Computed values

We ran r²SCAN+rVV10 on RbLuZnTe2S (Cmcm) and found that its 4p orbital population per Rb atom (occupied states) is 6.0, its centre of gravity of the occupied Rb 4p states with respect to the top of the valence band is -11.25 eV, its 5d orbital population per Lu atom (occupied states) is 2.0, its 4f orbital population per Lu atom (occupied states) is 14, its centre of gravity of the occupied Lu 4f states with respect to the top of the valence band is -4.94 eV and its 3d orbital population per Zn atom (occupied states) is 10.
When HfMnCu4 (F-43m) is calculated with DFT (r2SCAN), the 5d orbital population per Hf atom (occupied states) is 3.4, the occupied Hf 5d band center relative to the Fermi level is -2.67 eV, the 3d orbital population per Mn atom (occupied states) is 5.4, the occupied Mn 3d band center relative to the Fermi level is -3.49 eV, the 3d orbital population per Cu atom (occupied states) is 9.7 and the occupied Cu 3d band center relative to the Fermi level is -3.38 eV.
We ran DFT (r2SCAN) on Ni9ZnSi2 (P4/mmm) and found that its 3d orbital population per Ni atom (occupied states) is 8.9, its occupied Ni 3d band center relative to the Fermi level is -2.11 eV, its 3d orbital population per Zn atom (occupied states) is 10, its occupied Zn 3d band center relative to the Fermi level is -7.21 eV, its 3p orbital population per Si atom (occupied states) is 3.0 and its occupied Si 3p band center relative to the Fermi level is -5.09 eV.
We ran DFT (r2SCAN) on Ni7Pt5 (P1) and found that its 3d orbital population per Ni atom (occupied states) is 8.7, its occupied Ni 3d band center relative to the Fermi level is -2.19 eV, its 5d orbital population per Pt atom (occupied states) is 9.0 and its occupied Pt 5d band center relative to the Fermi level is -3.78 eV.
When Cs3ZnSn4 (Pmmn) is calculated with DFT (r2SCAN), the 5p orbital population per Cs atom (occupied states) is 6.0, the occupied Cs 5p band center relative to the Fermi level is -10.53 eV, the 3d orbital population per Zn atom (occupied states) is 10, the occupied Zn 3d band center relative to the Fermi level is -7.90 eV, the 5s orbital population per Sn atom (occupied states) is 1.7 and the occupied Sn 5s band center relative to the Fermi level is -7.15 eV.
When C9H10NO12Tb (P-1) is calculated with r²SCAN+rVV10, the 2p orbital population per N atom (occupied states) is 3.3, the centre of gravity of the occupied N 2p states with respect to the top of the valence band is -3.58 eV, the 1s orbital population per H atom (occupied states) is 0.4, the centre of gravity of the occupied H 1s states with respect to the top of the valence band is -6.40 eV, the 5d orbital population per Tb atom (occupied states) is 1.2 and the centre of gravity of the occupied Tb 5d states with respect to the top of the valence band is -3.55 eV.
When Ba2Pd5Ge4 (Cmce) is calculated with DFT (r2SCAN), the 4p orbital population per Ge atom (occupied states) is 3.0 and the occupied Ge 4p band center relative to the Fermi level is -3.21 eV.
We ran DFT (r2SCAN) on Ba6Ag2O (P21/c) and found that its 5p orbital population per Ba atom (occupied states) is 6.0, its occupied Ba 5p band center relative to the Fermi level is -14.52 eV, its 4d orbital population per Ag atom (occupied states) is 9.9, its occupied Ag 4d band center relative to the Fermi level is -4.89 eV, its 2p orbital population per O atom (occupied states) is 5.4 and its occupied O 2p band center relative to the Fermi level is -3.91 eV.
When La3YbCu2O8 (P4mm) is calculated with r²SCAN+U, the 5d orbital population per La atom (occupied states) is 1.2, the centre of gravity of the occupied La 5d states with respect to the top of the valence band is -2.31 eV, the 4f orbital population per La atom (occupied states) is 0.2, the centre of gravity of the occupied La 4f states with respect to the top of the valence band is -1.28 eV, the 5d orbital population per Yb atom (occupied states) is 1.1 and the centre of gravity of the occupied Yb 5d states with respect to the top of the valence band is -2.49 eV.
We ran DFT (r2SCAN) on LaIr2SnGe (P4/nmm) and found that its 4p orbital population per Ge atom (occupied states) is 2.7 and its occupied Ge 4p band center relative to the Fermi level is -3.55 eV.
We ran DFT (r2SCAN) on Sc6Zn3Al (P2_1/m) and found that its 3d orbital population per Sc atom (occupied states) is 2.0, its occupied Sc 3d band center relative to the Fermi level is -1.36 eV, its 3d orbital population per Zn atom (occupied states) is 9.9, its occupied Zn 3d band center relative to the Fermi level is -7.19 eV, its 3p orbital population per Al atom (occupied states) is 2.8 and its occupied Al 3p band center relative to the Fermi level is -2.04 eV.
We ran DFT (r2SCAN) on LaFeGeN (P4/nmm) and found that its 4s orbital population per Ge atom (occupied states) is 1.3, its occupied Ge 4s band center relative to the Fermi level is -8.90 eV, its 4p orbital population per Ge atom (occupied states) is 2.7, its occupied Ge 4p band center relative to the Fermi level is -3.44 eV, its 2p orbital population per N atom (occupied states) is 4.0 and its occupied N 2p band center relative to the Fermi level is -3.39 eV.
We ran r²SCAN+U+rVV10 on RbFe2AuI8 (C2/m) and found that its 5p orbital population per I atom (occupied states) is 5.4 and its centre of gravity of the occupied I 5p states with respect to the top of the valence band is -2.12 eV.
When Zr2TiNi3PdAs4 (Pm) is calculated with DFT (r2SCAN), the 4d orbital population per Pd atom (occupied states) is 9.2, the occupied Pd 4d band center relative to the Fermi level is -3.85 eV, the 4s orbital population per As atom (occupied states) is 1.6, the occupied As 4s band center relative to the Fermi level is -12.18 eV, the 4p orbital population per As atom (occupied states) is 3.8 and the occupied As 4p band center relative to the Fermi level is -4.32 eV.
We ran DFT (r2SCAN) on Zr2Co2Ir2ZnIn (P-4m2) and found that its 3d orbital population per Zn atom (occupied states) is 10, its occupied Zn 3d band center relative to the Fermi level is -6.83 eV, its 5s orbital population per In atom (occupied states) is 1.1, its occupied In 5s band center relative to the Fermi level is -6.78 eV, its 5p orbital population per In atom (occupied states) is 2.5 and its occupied In 5p band center relative to the Fermi level is -3.38 eV.
When Na2PaSnTe4 (P2/m) is calculated with r²SCAN+rVV10, the 6d orbital population per Pa atom (occupied states) is 2.6, the 5f orbital population per Pa atom (occupied states) is 1.8, the centre of gravity of the occupied Pa 5f states with respect to the top of the valence band is -1.31 eV, the 5s orbital population per Sn atom (occupied states) is 1.9, the centre of gravity of the occupied Sn 5s states with respect to the top of the valence band is -6.29 eV and the 5p orbital population per Sn atom (occupied states) is 1.8.
When Yb3O4Br (Cmcm) is calculated with DFT (r2SCAN), the 4p orbital population per Br atom (occupied states) is 5.3 and the centre of gravity of the occupied Br 4p states with respect to the top of the valence band is -2.43 eV.
We ran DFT (r2SCAN) on Ca2PtAu (Fm-3m) and found that its 5d orbital population per Pt atom (occupied states) is 9.5, its occupied Pt 5d band center relative to the Fermi level is -2.79 eV, its 5d orbital population per Au atom (occupied states) is 9.8 and its occupied Au 5d band center relative to the Fermi level is -4.94 eV.
When RbSmO2 (R-3m) is calculated with DFT (r2SCAN), the 4p orbital population per Rb atom (occupied states) is 5.9, the centre of gravity of the occupied Rb 4p states with respect to the top of the valence band is -9.92 eV, the 5d orbital population per Sm atom (occupied states) is 1.3, the centre of gravity of the occupied Sm 5d states with respect to the top of the valence band is -1.48 eV, the 2p orbital population per O atom (occupied states) is 5.0 and the centre of gravity of the occupied O 2p states with respect to the top of the valence band is -0.93 eV.
When Mg2Pd3Ga2 (C2/m) is calculated with DFT (r2SCAN), the 4d orbital population per Pd atom (occupied states) is 9.4, the occupied Pd 4d band center relative to the Fermi level is -3.31 eV, the 4s orbital population per Ga atom (occupied states) is 1.3, the occupied Ga 4s band center relative to the Fermi level is -6.87 eV, the 4p orbital population per Ga atom (occupied states) is 2.6 and the occupied Ga 4p band center relative to the Fermi level is -3.48 eV.
When Nb6Mo5Ga (Immm) is calculated with DFT (r2SCAN), the 4p orbital population per Ga atom (occupied states) is 2.3 and the occupied Ga 4p band center relative to the Fermi level is -2.95 eV.
When Nb4GaSb2 (I4/mcm) is calculated with DFT (r2SCAN), the 4d orbital population per Nb atom (occupied states) is 4.4, the occupied Nb 4d band center relative to the Fermi level is -2.22 eV, the 4s orbital population per Ga atom (occupied states) is 0.9, the occupied Ga 4s band center relative to the Fermi level is -7.66 eV, the 4p orbital population per Ga atom (occupied states) is 2.2 and the occupied Ga 4p band center relative to the Fermi level is -3.56 eV.
We ran r²SCAN+rVV10 on Cs2OsO2Br4 (I4/mmm) and found that its 5p orbital population per Cs atom (occupied states) is 6.0, its centre of gravity of the occupied Cs 5p states with respect to the top of the valence band is -6.95 eV, its 5d orbital population per Os atom (occupied states) is 5.6, its centre of gravity of the occupied Os 5d states with respect to the top of the valence band is -4.10 eV, its 2p orbital population per O atom (occupied states) is 4.6 and its centre of gravity of the occupied O 2p states with respect to the top of the valence band is -3.35 eV.
We ran DFT (r2SCAN) on La6IrPd5 (Immm) and found that its 4d orbital population per Pd atom (occupied states) is 9.2 and its occupied Pd 4d band center relative to the Fermi level is -3.26 eV.
We ran DFT (r2SCAN) on Tl2Cu2TiS4 (P42/mcm) and found that its 6s orbital population per Tl atom (occupied states) is 1.9, its centre of gravity of the occupied Tl 6s states with respect to the top of the valence band is -4.87 eV, its 6p orbital population per Tl atom (occupied states) is 0.9, its 3d orbital population per Cu atom (occupied states) is 9.7, its centre of gravity of the occupied Cu 3d states with respect to the top of the valence band is -2.06 eV and its 3d orbital population per Ti atom (occupied states) is 2.9.
We ran DFT (r2SCAN) on Sr3La3Ge4 (Amm2) and found that its 5d orbital population per La atom (occupied states) is 2.2, its occupied La 5d band center relative to the Fermi level is -1.33 eV, its 4f orbital population per La atom (occupied states) is 0.1, its occupied La 4f band center relative to the Fermi level is -0.94 eV, its 4s orbital population per Ge atom (occupied states) is 1.5 and its occupied Ge 4s band center relative to the Fermi level is -7.76 eV.
We ran DFT (r2SCAN) on Fe13Zn3 (Amm2) and found that its 3d orbital population per Fe atom (occupied states) is 6.8, its occupied Fe 3d band center relative to the Fermi level is -2.50 eV, its 3d orbital population per Zn atom (occupied states) is 9.9 and its occupied Zn 3d band center relative to the Fermi level is -7.55 eV.
When FeCoNiAl (F-43m) is calculated with DFT (r2SCAN), the 3d orbital population per Fe atom (occupied states) is 6.6, the occupied Fe 3d band center relative to the Fermi level is -3.85 eV, the 3d orbital population per Co atom (occupied states) is 7.8, the occupied Co 3d band center relative to the Fermi level is -2.93 eV, the 3d orbital population per Ni atom (occupied states) is 8.8 and the occupied Ni 3d band center relative to the Fermi level is -2.90 eV.
When Zr2RuPtBi2 (I-42d) is calculated with DFT (r2SCAN), the 4d orbital population per Zr atom (occupied states) is 3.0, the centre of gravity of the occupied Zr 4d states with respect to the top of the valence band is -1.98 eV, the 4d orbital population per Ru atom (occupied states) is 7.6, the centre of gravity of the occupied Ru 4d states with respect to the top of the valence band is -1.78 eV, the 5d orbital population per Pt atom (occupied states) is 8.9 and the centre of gravity of the occupied Pt 5d states with respect to the top of the valence band is -3.86 eV.
When FeZn2Al (I4/mmm) is calculated with DFT (r2SCAN), the 3d orbital population per Fe atom (occupied states) is 7.0, the occupied Fe 3d band center relative to the Fermi level is -2.24 eV, the 3d orbital population per Zn atom (occupied states) is 9.9, the occupied Zn 3d band center relative to the Fermi level is -7.75 eV, the 3p orbital population per Al atom (occupied states) is 3.0 and the occupied Al 3p band center relative to the Fermi level is -4.26 eV.
We ran DFT (r2SCAN) on Zr3Ru4Al (R-3m) and found that its 4d orbital population per Zr atom (occupied states) is 2.9, its occupied Zr 4d band center relative to the Fermi level is -2.65 eV, its 4d orbital population per Ru atom (occupied states) is 7.4, its occupied Ru 4d band center relative to the Fermi level is -2.30 eV, its 3p orbital population per Al atom (occupied states) is 2.1 and its occupied Al 3p band center relative to the Fermi level is -3.22 eV.
When FeNi4Al (C2/m) is calculated with DFT (r2SCAN), the 3d orbital population per Fe atom (occupied states) is 6.6, the occupied Fe 3d band center relative to the Fermi level is -3.33 eV, the 3d orbital population per Ni atom (occupied states) is 8.9, the occupied Ni 3d band center relative to the Fermi level is -2.01 eV, the 3p orbital population per Al atom (occupied states) is 2.6 and the occupied Al 3p band center relative to the Fermi level is -4.31 eV.